Simulation summary

formula & system & theory & remark & p-projected spin magnetization within the atom's PAW sphere [electrons] \\
\hline
rutile stannic oxide & N-for-O substitution paired with a N-for-O substitution (N$_{O}$–N$_{O}$), charge +1, spin 1/2, about C1 symmetry, nucleus: N with 1 N at 1.42 Å and 2 Sn at 2.09 to 2.13 Å, part of the defect and with the most spin & hybrid DFT (HSE06) & this charge is never the stable one & 0.452 \\